First-principles data

Calculations on LaAgSnSe3 (P3m1) with r2SCAN+rVV10 yield a crystal density of 6.23 g/cc, a formation energy with respect to competing phases of 116 meV per atom and a cohesive energy of 4.25 eV/atom.
Calculations on CsRbCuSb (Ama2) with r2SCAN+rVV10 yield a crystal density of 4.49 g/cc, a formation energy with respect to competing phases of 52 meV per atom and a cohesive energy of 2.52 eV/atom.
Calculations on Ti3O (Immm) with r2SCAN meta-GGA yield a crystal density of 4.89 g/cc, a formation energy with respect to competing phases of 96 meV per atom, a cohesive energy of 5.66 eV/atom and a density of states at the Fermi level of 0.76 per eV per atom.
With r2SCAN meta-GGA, we obtain for LaIr2B2 (Fddd) a crystal density of 11.80 g/cc, a formation energy with respect to competing phases of -63 meV per atom, a cohesive energy of 6.96 eV/atom and a density of states at the Fermi level of 0.41 per eV per atom.
Calculations on Ba3NiFe2O9 (P63/mmc) with r2SCAN meta-GGA yield a crystal density of 6.42 g/cc, a formation energy with respect to competing phases of 14 meV per atom and a cohesive energy of 5.19 eV/atom.
Calculations on Sr3VN3 (Cmcm) with r2SCAN+rVV10 yield a crystal density of 4.57 g/cc, a formation energy with respect to competing phases of 62 meV per atom and a cohesive energy of 4.74 eV/atom.
With r2SCAN meta-GGA, we obtain for Ba6Mg7H26 (Immm) a crystal density of 3.30 g/cc, a formation energy with respect to competing phases of -1 meV per atom and a cohesive energy of 2.67 eV/atom.
Calculations on SrPdF4 (P42/mmc) with r2SCAN meta-GGA yield a crystal density of 4.33 g/cc, a formation energy with respect to competing phases of 87 meV per atom and a cohesive energy of 4.32 eV/atom. As measured, SrPdF4 (KBrF4 type, I4/mcm) has a density of 5 g/cm³ (X-ray).
With DFT (PBE), we obtain for corundum-type In2O3 a crystal density of 6.96 g/cc, a formation energy with respect to competing phases of 29 meV per atom and a cohesive energy of 4.33 eV/atom. When it is measured, the density is 7.31 g/cm³ (rhombohedral, calculated from the unit cell). When In2O3 (cubic, Ia-3) is measured, the cohesive energy is 2152 kJ/mol (atomization energy at 0 K).
With DFT (PBE), we obtain for UB (Cmcm) a crystal density of 15.10 g/cc, a formation energy with respect to competing phases of 213 meV per atom, a cohesive energy of 6.49 eV/atom and a density of states at the Fermi level of 1.84 per eV per atom.
With r2SCAN+U, we obtain for Ra2GdWO6 (Fm-3m) a crystal density of 9.39 g/cc and a formation energy with respect to competing phases of -29 meV per atom.
Calculations on monoclinic LiMnO2 (C2/m) with DFT (PBE) yield a crystal density of 4.11 g/cc, a formation energy with respect to competing phases of 8 meV per atom and a cohesive energy of 4.80 eV/atom. Experiment gives LiMnO2 (orthorhombic, Pmmn) a density of 4.2 g/cm³.
With r2SCAN+U, we obtain for MnHfO4 (P2/c) a crystal density of 8.03 g/cc and a formation energy with respect to competing phases of 50 meV per atom.
With r2SCAN meta-GGA, we obtain for Hf6Zr2Co (Amm2) a crystal density of 11.32 g/cc, a formation energy with respect to competing phases of 142 meV per atom, a cohesive energy of 5.99 eV/atom and a density of states at the Fermi level of 1.06 per eV per atom.
With r2SCAN+rVV10, we obtain for CrP2 (Pnnm) a crystal density of 4.21 g/cc and a cohesive energy of 4.05 eV/atom.
With DFT (PBE), we obtain for HfCu (Pm-3m) a crystal density of 11.77 g/cc, a formation energy with respect to competing phases of 78 meV per atom, a cohesive energy of 5.06 eV/atom and a density of states at the Fermi level of 1.12 per eV per atom.
With r2SCAN meta-GGA, we obtain for Li5Tl2 (R-3m) a crystal density of 5.68 g/cc, a formation energy with respect to competing phases of -3 meV per atom, a cohesive energy of 1.99 eV/atom and a density of states at the Fermi level of 0.33 per eV per atom.
Calculations on Li3Hg (I4/mmm) with r2SCAN meta-GGA yield a crystal density of 5.31 g/cc, a formation energy with respect to competing phases of 5 meV per atom, a cohesive energy of 1.58 eV/atom and a density of states at the Fermi level of 0.26 per eV per atom.
Calculations on Lu4BiO4Br (P-1) with r2SCAN meta-GGA yield a crystal density of 9.58 g/cc, a formation energy with respect to competing phases of 13 meV per atom and a cohesive energy of 6.28 eV/atom.
Calculations on K2SeBr6 (P4/mnc) with r2SCAN+rVV10 yield a crystal density of 3.83 g/cc, a formation energy with respect to competing phases of -49 meV per atom and a cohesive energy of 2.51 eV/atom.
Calculations on CsAgCl2 (I-4m2) with r2SCAN meta-GGA yield a crystal density of 4.20 g/cc and a formation energy with respect to competing phases of 30 meV per atom.
Calculations on BaPb2IF5 (P4/nmm) with r2SCAN+rVV10 yield a crystal density of 7.21 g/cc, a formation energy with respect to competing phases of -43 meV per atom and a cohesive energy of 4.47 eV/atom.
With r2SCAN meta-GGA, we obtain for KEuGe2O6 (P4/mmm) a crystal density of 6.66 g/cc and a cohesive energy of 4.94 eV/atom.
Calculations on FeRuO3F2 (Amm2) with r2SCAN meta-GGA yield a crystal density of 4.46 g/cc, a formation energy with respect to competing phases of 121 meV per atom, a cohesive energy of 4.64 eV/atom and a density of states at the Fermi level of 0.22 per eV per atom.
With r2SCAN+rVV10, we obtain for Cu2ThN2 (I4_1/amd) (no spin) a crystal density of 9.34 g/cc and a cohesive energy of 5.56 eV/atom.
With r2SCAN+rVV10, we obtain for VBr3 (P6_3/mcm) a crystal density of 4.33 g/cc and a cohesive energy of 3.48 eV/atom. In the lab, VBr3 (BiI3 type, R-3) shows a density of 4.2 g/cm³ (298 K, pycnometer). In the lab, VBr3 (R-3) shows a cohesive energy of 3.36 eV per atom (heats of formation).
With r2SCAN+rVV10, we obtain for Cl (Cmce) a crystal density of 2.30 g/cc, a formation energy with respect to competing phases of -207 meV per atom and a cohesive energy of 1.52 eV/atom. As measured, it has a density of 2030 kg/m³ (solid, solid at low temperature) and a cohesive energy of 1.4 eV per atom (solid).
With r2SCAN+U, we obtain for Ca4CoO5 (R-3m) a crystal density of 3.87 g/cc and a formation energy with respect to competing phases of 34 meV per atom.
With r2SCAN meta-GGA, we obtain for inverse trirutile V2WO6 a crystal density of 6.69 g/cc, a formation energy with respect to competing phases of -24 meV per atom and a cohesive energy of 6.36 eV/atom. Experimentally, it has a density of 6560 kg/m³.
With r2SCAN+rVV10, we obtain for LaOsSi (P4/nmm) a crystal density of 9.23 g/cc, a formation energy with respect to competing phases of -43 meV per atom, a cohesive energy of 6.57 eV/atom and a density of states at the Fermi level of 0.72 per eV per atom.
With r2SCAN+U, we obtain for LiNiVF7 (C2) a crystal density of 3.74 g/cc.
With DFT (PBEsol), we obtain for Pt3O4 (Pm-3n) a crystal density of 12.45 g/cc and a density of states at the Fermi level of 0.58 per eV per atom. In the lab, Pt3O4 (cubic) shows a density of 12.3 g/cm³.